Calculated properties

cubic In₂O₃, P_O, charge +2, spin 1/2, about C1 symmetry, nucleus: O with 4 In at 2.13 to 2.25 Å, 2.95 Å from the atom with the most spin by HSE (remark: this charge is never the stable one) → ¹⁷O HFC principal value Aii (lowest in magnitude) -5.48 MHz, principal component of A(¹⁷O) with the second-largest magnitude -5.76 MHz, ¹⁷O principal hyperfine coupling constant (largest in magnitude) -29.5 MHz, core contribution to the ¹⁷O Fermi contact term 6.50 MHz
*HCN → *CN + *H over Pt(111) by r2SCAN+rVV10//rev-vdW-DF2 (remark: the same calculation in rev-vdW-DF2 missed its lab check) → ETS − EIS, with the adsorbed reactant as initial state 0.88 eV, saddle-point energy with respect to the gaseous reactant -0.48 eV
transition state of the gas-phase ligand exchange Ir(Me-amd)(CO)2 + SiH3N(CH3)2 → Ir(N(CH3)2)(CO)2 + SiH3N(C(CH3)(NCH3))(CH3), singlet path, step 1 of 2; Me-amd: N,N'-dimethylacetamidinate by ωB97X-D3(BJ) → r_Si–N (bond formed during the reaction) 2.71 Å, Si-N MBO (bond formed on reaction) 0.09
hydroxylated α-cristobalite SiO₂(101) (single silanols, 4.9 OH/nm²), band of the O-H stretch of weakly hydrogen-bonded OH bonded to Si (the higher in wavenumber of 2 such; 4 modes per cell) at the reacting site after the step O-MoOCl3* + H2O → O-MoOCl2(OH)* + HCl (earlier: MoOCl4 binds at O-H and loses Cl as HCl), computational cell 1.6 nm² in area by r2SCAN+rVV10 (remark: such values missed their lab check in r2SCAN+rVV10; the product may have lower forms; rough for a hydrogen-bonded group) → Morse-estimated fundamental ν01 3531 cm⁻¹